1. Zr3NiAuCuAl3 [P-6]: SCAN density of states within about 0.2 eV of the Fermi level 0.403 states/eV per atom
2. ZrNbAs [P4/nmm]: MS-PBEl density of states within about 0.2 eV of the Fermi level 0.584 states/eV per atom
3. Ga2Al2N3P [P3m1], +1.6% [1-100] uniaxial strain: MGGAC density of states within about 0.2 eV of the Fermi level 0.031 states/eV per atom
4. LuAlSi [Cmcm]: revTPSS density of states within about 0.2 eV of the Fermi level 0.280 states/eV per atom
5. MgScZn2 [Fm-3m]: HSEsol density of states within about 0.2 eV of the Fermi level 0.299 states/eV per atom, mean Fermi velocity 8.623 10⁵ m/s
6. Zr4PdLi [P4/mmm]: optB88-vdW density of states within about 0.2 eV of the Fermi level 0.609 states/eV per atom
7. Mo2RuRh3Si2 [I4mm], -2.4% uniaxial strain along [110]: v2-sregTM density of states within about 0.2 eV of the Fermi level 0.443 states/eV per atom
8. PdAuPtSn2 [P3m1], cell parameters taken from PdAuNiSn2: MS1 density of states within about 0.2 eV of the Fermi level 0.353 states/eV per atom
9. Ta3NbW4 [Cmmm]: OFR2 density of states within about 0.2 eV of the Fermi level 0.784 states/eV per atom
10. Ta2PtGa3 [R-3m], cell parameters taken from Ta2PtCu3: DFT (r2SCAN) density of states within about 0.2 eV of the Fermi level 0.323 states/eV per atom
11. SrGdO4 [Cm], cell parameters taken from SrLaO4: TM (remark: doubtful: the cells may be in different spin or electronic states, so their differences needn't come from the stated change) density of states within about 0.2 eV of the Fermi level 0.426 states/eV per atom
12. CaMgGa3 [I-4m2]: DFT (LDA) density of states within about 0.2 eV of the Fermi level 0.229 states/eV per atom